Simulation summary

aqueous cleavage of the Si-O bond of Si(OSiH3)2(O⁻)-OSiH3 (a cluster model of SiO2 in an alkali) by H3PO4, with 3 extra explicit water molecules and 1 M etchant, via an associative route / ωB97M-V/SMD//B3LYP-D4 (remark: this method missed its lab check) / electronic energy of the pre-reaction complex with respect to the separated reactants -115.5 kJ mol⁻¹ / ΔE_elec of TS1 (Si-O formation) vs. separated reactants -84.0 kJ mol⁻¹ / electronic energy of the adduct intermediate relative to the separated reactants -104.3 kJ mol⁻¹ / relative electronic energy of transition state 2 (Si-O scission and H transfer, separated reactants as zero) -70.1 kJ mol⁻¹ / ΔE_elec of the product complex vs. separated reactants -114.6 kJ mol⁻¹
O vacancy with 2 H atoms added near the interface between Al2O3 and GaN(0001), amorphous Al2O3 on GaN(0001) (Ga face), interface no. 1, 0.8 Å from the interface into the Al2O3 / HSE06 (remark: one site in one model; shallow levels aren't counted; the passivant doesn't stay bonded at the defect; a nearby site is lower; a lower state of another sort isn't counted) / stable charge state q at EF = EV (GaN) 4 e / stable charge state at the CBM of GaN 0.00 e
bare hexagonal La2O3(0001), ordered monolayer of the amine C4H11N (R-NH2 → RNH2*, R = butyl), 4.99 molecules per nm², 2 per cell / rev-vdW-DF2 (remark: this kind of calculation missed its lab check; such tilts were far too large) / average chain tilt angle with respect to the surface normal 46 degrees
Cr-substituted polar orthorhombic Hf0.5Zr0.5O2 with Cr on 18.8% of cation sites and 4.69% of the O sites vacant to compensate it, stress-free, single Hf13Zr13Cr6O61 special quasirandom structure, lowest-barrier path found without constraints for polarization reversal in 32 formula units / r2SCAN+rVV10 (remark: the saddle is unconfirmed) / average volume per cation in the transition-state structure 32.86 Å³ / calculated band gap (at the transition state) 1.49 eV
the reaction H2* → 2 H* on Al/Ir-terminated IrAl(110) precovered with 3.9 Al per nm², 1.02 nm² cell / RPBE//rev-vdW-DF2 / activation energy from the adsorbed reactant 1.31 eV / reverse barrier height, Eb,rev, from products at infinite separation on the surface 2.56 eV / apparent activation energy relative to the gas-phase reactant 1.32 eV
In-Ga-O in the amorphous phase (In:Ga at. ratio 2:1), O atom (bonded to 4 In; 2.61 Å from the defect) at two interstitial H from a split H2 (charge 0; as one H on metal and a hydroxyl; the metals nearest to either H are In at 1.8 Å, Ga at 2.6 Å, In at 2.7 Å, In at 2.7 Å and In at 2.8 Å) / LAK on r2SCAN geometries (remark: such values missed their lab check; a learned potential made the glass; the sign means little, as η is near 1) / ¹⁷O NMR quadrupolar coupling parameter C_Q 2.74 MHz
ZnInGaO4 (R3m), vanadium substitutional on Zn, ordered structure, charge state +1, 2 unpaired electrons, phonon-carrier scattering neglected, defect concentration 1×10²⁰ cm⁻³, directionally averaged / r2SCAN + T-matrix and Boltzmann transport (remark: this method missed its lab check on dopants that give free carriers; the defect's scattering is probably a little low; leaves out scattering by the defect's spin or reorientation; the real, disordered material conducts heat much less well; probably a little high, from the phonon mesh) / relative reduction in κph (300 K) 5.0 % / excess thermal resistivity at room temperature 2.2 m K/kW
zircon-type HfSiO4, Y substitutional on Hf adjacent to a La substitutional on Hf (Y_{Hf}–La_{Hf}), charge-state-specific ground-state geometry / HSE06 (remark: the supercell may bias an open shell's anisotropy; not checked against measurements) / defect level E(+1/0) − Ev, hydrostatic strain with ΔV/V₀ = -1.5% 0.246 eV / defect level E(+1/0) − Ev, hydrostatic strain with ΔV/V₀ = +1.5% 0.253 eV / thermodynamic transition level ε(+1/0) relative to the valence band maximum under -2% biaxial strain in the (001) plane 0.192 eV / thermodynamic transition level ε(+1/0) relative to the valence band maximum under +2% biaxial strain in the (001) plane 0.264 eV / ε(+1/0) − E_VBM for the lowest-energy orientation under [100] uniaxial stress at -1% strain 0.261 eV / ε(+1/0) − E_VBM for the lowest-energy orientation under [100] uniaxial stress at +1% strain 0.273 eV
Fd-3m diamond containing 2.8×10²¹ cm⁻³ of substitutional Si (1.56% of all C sites), regularly spaced neutral dopants, constrained to the pristine r2SCAN cell, no SO coupling / r2SCAN (remark: the same calculation in HSE06 missed its lab check; other states lie between the host-like edges) / calculated dopant-induced band-gap change ΔEg between host-derived band edges -0.167 eV
interstitial H in amorphous In-Y oxide (In:Y = 5:1), charge +1, as a hydroxyl whose O is bonded to In at 2.17 Å, In at 2.24 Å, In at 2.52 Å, with the next O 2.14 Å from H / r2SCAN (remark: a learned potential made the glass; this method's wavenumbers just missed their lab check) / harmonic O-H stretching frequency 3601 cm⁻¹ / O–H distance 0.973 angstrom / q_Bader(H) 0.56 e
CH2CNH adsorbed on the Al/Ru-terminated RuAl(110) surface / rev-vdW-DF2 / intramolecular N–H bond length of the adsorbed species 1.03 angstrom
layered hexagonal (held flat) GaN with Li on 8.33% of the cation sites and P on 8.33% of the cation sites, stress-free, one quasi-random Ga40Li4P4N48 cell / r2SCAN+rVV10 (remark: not checked against measurements) / E − Ewz 359.9 meV per formula unit
As2Se3 (amorphous), reaction As-Se + NH3 → As-NH2 + H-Se of one molecule with one As-Se bond, one bond chosen as representative, 2.5 Å long, coordination 3 Se at the attacked As and 2 As at the leaving Se, angle at that Se 88° / r2SCAN+rVV10 (remark: a learned potential made the glass) / calculated Γ-point band gap of the cell before the molecule is introduced 1.42 eV / calculated supercell band gap at Γ with the unreacted molecule nearby 1.41 eV
NbSi2 (P6222), Ir diffusing by the vacancy mechanism, on the Si sublattice, in a pair with one Si vacancy / r2SCAN (remark: not checked against measurements; activation energies built on it missed their lab check) / migration energy along [001] 1.25 eV / upper bound on the migration barrier for three-dimensional diffusion 1.41 eV / energy of the highest solute–vacancy exchange transition state above the lowest-energy solute–vacancy pair 1.25 eV
Si2Cl6 adsorbed on a bare GaN(10-10) slab, coverage 1.01 × 10¹⁴ cm⁻², molecular state / r2SCAN+rVV10 (remark: partly dissociated, with a bond stretched by over 18%; at best metastable, as a reacted form is lower in r2SCAN+rVV10) / net QTAIM charge of the adsorbate 0.13 e / vacuum level shift ΔE_vac due to adsorption 0.05 eV
Ru (Fm-3m), in compression along [110], other stresses relaxed / r2SCAN (remark: past the first instability in r2SCAN) / ΔV/V0 at a compressive strain of 16% -3.2 %